Calculated properties

Crystal  System  Method  Remark  Result
amorphous Al₂O₃ with 7.2 OH/nm²  reaction O-H* + MoF6 → O-MoF5* + HF at a full inhibitor layer of bis(dimethylamino)dimethylsilane (bound by SiMe2(NMe2)2 + H* → SiC4H12N* + C2H7N; 1.8 per nm²), cell footprint 1.11 nm²  r2SCAN+rVV10  one patch of a glass that a learned potential made; the slab has a lower form  Bader charge of the reacting O atom at the transition state -1.29 e; Bader charge of the reacting H atom at the transition state 0.68 e; Bader charge of the reacting Mo atom at the transition state 2.88 e; Bader charge of the reacting F atom at the transition state -0.73 e
amorphous SiO₂ with 4.1 OH/nm²  reaction O-H* + HfCl4 → O-HfCl3* + HCl at a full inhibitor layer of 1,3-diisopropylimidazol-2-ylidene (bound by IiPr + H* → C9H17N2*; 0.7 per nm²), cell footprint 1.45 nm²  r2SCAN+rVV10  one patch of a glass that a learned potential made; the slab has a lower form  Bader charge of the reacting O atom at the transition state -1.50 e; Bader charge of the reacting H atom at the transition state 0.44 e; Bader charge of the reacting Hf atom at the transition state 2.59 e; Bader charge of the reacting Cl atom at the transition state -0.48 e
amorphous InGaZnO₄ with 6.9 OH/nm²  reaction O-[C3H9Si]* + MoO2Cl2 → O-MoO2Cl* + [C3H9Si]Cl at a full inhibitor layer of (dimethylamino)trimethylsilane (bound by SiMe3(NMe2) + H* → SiC3H9* + C2H7N; 3.4 per nm²), less one molecule per cell,, cell footprint 1.16 nm²  r2SCAN+rVV10  an unconfirmed saddle; one patch of a glass that a learned potential made; other bonds change too; the slab has a lower form  Bader charge of the reacting O atom at the transition state -1.34 e; Bader charge of the reacting Si atom at the transition state 2.96 e; Bader charge of the reacting Mo atom at the transition state 2.65 e; Bader charge of the reacting Cl atom at the transition state -0.64 e
hydroxylated m-HfO₂(1̄11) with 2.3 terminal and 2.3 bridging OH groups per nm²  reaction OH* + EtSH → SEt* + H2O (surface group's replacement), cell cross-section 1.31 nm² parallel to the surface  r2SCAN+rVV10  -  Bader charge of the reacting O atom at the transition state -1.22 e; Bader charge of the reacting S atom at the transition state -0.44 e; Bader charge of the reacting H atom at the transition state 0.38 e
Ru (0001), bare  reaction RuO4 → RuO3* + O* at a full inhibitor layer of hexanethiol (bound by HexSH → C6H13S* + ½ H2; 5.7 per nm²), cell footprint 1.57 nm²  r2SCAN+rVV10  other bonds change too; the inhibitors move aside, over an unknown barrier  Bader charge of the reacting O atom at the transition state -0.92 e
amorphous Ta₂O₅ with 4.7 OH/nm²  reaction O-H* + Ru(tmm)(CO)3 → O-Ru(CO)3(tmm·H)* (Ru(tmm)(CO)3 = tricarbonyl(trimethylenemethane)ruthenium) at a full inhibitor layer of acetic acid (bound by AcOH + OH* → C2H3O2* + H2O; 3.9 per nm²), less one molecule per cell,, cell footprint 1.27 nm²  r2SCAN+rVV10  one patch of a glass that a learned potential made; the slab has a lower form  Bader charge of the reacting O atom at the transition state -1.22 e; Bader charge of the reacting H atom at the transition state 0.35 e; Bader charge of the reacting Ru atom at the transition state 0.94 e; Bader charge of the reacting C atom at the transition state -0.29 e
OH-passivated 4H-SiC(0001) (one Si–OH bond per topmost Si)  reaction O-H* + HfCl4 → O-HfCl3* + HCl, cell footprint 0.98 nm²  r2SCAN+rVV10  an unconfirmed saddle; on the hexagonally stacked one of this polytype's two terraces  Bader charge of the reacting O atom at the transition state -1.49 e; Bader charge of the reacting H atom at the transition state 0.58 e; Bader charge of the reacting Hf atom at the transition state 2.58 e; Bader charge of the reacting Cl atom at the transition state -0.66 e
Cu₂O(100) with bridging OH at an areal density of 5.6/nm², standing in for copper's native oxide  reaction O-H* + MoCl5 → O-MoCl4* + HCl at a full inhibitor layer of bis(dimethylamino)dimethylsilane (bound by SiMe2(NMe2)2 + H* → SiC4H12N* + C2H7N; 1.4 per nm²), less one molecule per cell,, cell footprint 1.43 nm²  r2SCAN+rVV10  -  Bader charge of the reacting O atom at the transition state -1.16 e; Bader charge of the reacting H atom at the transition state 0.52 e; Bader charge of the reacting Mo atom at the transition state 1.93 e; Bader charge of the reacting Cl atom at the transition state -0.61 e
Pt(111) with 0.9 O per nm² on its terrace  etch step *Pt + *O → PtO(g) (the Pt is an adatom, and takes O from the terrace), 1.07 nm² cell  r2SCAN+rVV10  its electronic state is in doubt  Bader charge of the reacting O atom at the transition state -0.74 e
amorphous TiO₂ with 4.1 OH/nm²  reaction O-[C4H12NSi]* + TiCl4 → O-TiCl3* + [C4H12NSi]Cl* at a full inhibitor layer of bis(dimethylamino)dimethylsilane (bound by SiMe2(NMe2)2 + H* → SiC4H12N* + C2H7N; 2.0 per nm²), cell footprint 1.46 nm²  r2SCAN+rVV10  one patch of a glass that a learned potential made  Bader charge of the reacting O atom at the transition state -1.26 e; Bader charge of the reacting Si atom at the transition state 2.98 e; Bader charge of the reacting Ti atom at the transition state 2.16 e; Bader charge of the reacting Cl atom at the transition state -0.70 e
AlN(10-10), with one OH on each top Al and one H on each top N  reaction O-H* + SiMe3(NMe2) → O-SiMe3* + HNMe2 (first ligand exchange), 0.93 nm² cell  r2SCAN+rVV10  -  Bader charge of the reacting O atom at the transition state -1.58 e; Bader charge of the reacting H atom at the transition state 0.51 e; Bader charge of the reacting Si atom at the transition state 2.97 e; Bader charge of the reacting N atom at the transition state -1.36 e
Cu (111), bare  reaction [C4H9O3P]H* + Hf(MeCp)2Me(OMe) → [C4H9O3P]Hf(MeCp)2(OMe)* + CH4 (Hf(MeCp)2Me(OMe) = methoxo(methyl)bis(methylcyclopentadienyl)hafnium) at a full inhibitor layer of butylphosphonic acid (bound by BuPO3H2 → PC4H10O3* + ½ H2; 5.4 per nm²), less one molecule per cell,, cell footprint 1.48 nm²  r2SCAN+rVV10  the reference layer relaxed to a lower form  Bader charge of the reacting O atom at the transition state -1.50 e; Bader charge of the reacting H atom at the transition state 0.47 e; Bader charge of the reacting Hf atom at the transition state 2.29 e; Bader charge of the reacting C atom at the transition state -0.49 e
amorphous WO₃ with an OH density of 4.1 nm⁻², as a model of native W oxide  reaction O-H* + Ru(EtCp)2 → O-Ru(EtCp)* + EtCpH (Ru(EtCp)2 = bis(ethylcyclopentadienyl)ruthenium) at a full inhibitor layer of (dimethylamino)trimethylsilane (bound by SiMe3(NMe2) + H* → SiC3H9* + C2H7N; 2.7 per nm²), cell footprint 1.46 nm²  r2SCAN+rVV10  an unconfirmed saddle; one patch of a glass that a learned potential made  Bader charge of the reacting O atom at the transition state -1.03 e; Bader charge of the reacting H atom at the transition state 0.05 e; Bader charge of the reacting Ru atom at the transition state 0.84 e; Bader charge of the reacting C atom at the transition state 0.01 e
hydroxylated monoclinic ZrO₂(1̄11) with 4.5 bridging OH nm⁻²  reaction O-H* + MoO2Cl2 → O-MoO2Cl* + HCl, cell footprint 1.33 nm²  r2SCAN+rVV10  the saddle covers only part of the step  Bader charge of the reacting O atom at the transition state -1.22 e; Bader charge of the reacting H atom at the transition state 0.61 e; Bader charge of the reacting Mo atom at the transition state 2.65 e; Bader charge of the reacting Cl atom at the transition state -0.76 e
hydroxylated bixbyite In2O3(111), with 3.4 bridging OH per nm²  reaction O-H* + MoO2Cl2 → O-MoO2Cl* + HCl (first ligand exchange), 1.78 nm² cell  r2SCAN+rVV10  -  Bader charge of the reacting O atom at the transition state -1.08 e; Bader charge of the reacting H atom at the transition state 0.47 e; Bader charge of the reacting Mo atom at the transition state 2.57 e; Bader charge of the reacting Cl atom at the transition state -0.50 e